At the HISS level, the (010) AgBi2Se3Cl surface (space group No. 11) (8.2 Å thick film) shows a calculated bandgap of 1.78 eV.
According to hybrid DFT (HSE06), the (11-20) surface of NaCrSe2 (space group R3m) (5.6 Å film) has a calculated bandgap of 0.00 eV.
According to hybrid DFT (HSE06), Al4GaP2As3 (space group No. 8) has a calculated bandgap of 1.99 eV.
According to r2SCAN+SOC, the (010) surface of InAuAs2 (space group C2/m) (3.7 Å film) has a calculated bandgap of 0.28 eV.
According to HISS, BaCaPdAg (space group C2) has a calculated bandgap of 0.00 eV.
At the hybrid DFT (HSE06) level, RhCoP (space group No. 129) shows a calculated bandgap of 0.00 eV.
According to EV93, the (010) SbAlTe3 surface (space group No. 11) (6.1 Å thick film) has a calculated bandgap of 1.06 eV.
As measured, bulk FeP4 (monoclinic, P21/c) has a band gap of 0.32 eV (300 K, thermal gap, twice the resistivity activation energy, resistivity vs temperature). At the HISS level, the (010) surface of FeP4 (space group C2221) (10.1 Å film) shows a calculated bandgap of 1.59 eV.
According to hybrid DFT (HSE06), the (001) IrPTe surface (space group No. 61) (12.2 Å thick film) has a calculated bandgap of 1.13 eV.
At the hybrid DFT (HSE06) level, ScAg8Zn2 (space group No. 12) shows a calculated bandgap of 0.00 eV.
According to hybrid DFT (HSE06), CoPd4 (space group No. 12) has a calculated bandgap of 0.00 eV.
At the M11 level, Rb2NaLiCu2As2 (space group No. 6) shows a calculated bandgap of 5.57 eV.